DFT results

According to DFT (PBEsol), a (010) thin film of Ga2Sr2BaSi2 (ca. 12 Å thick, in the ordered crystal's own setting, outermost Ba sites occupied by Ca) has a work function of 3.41 eV.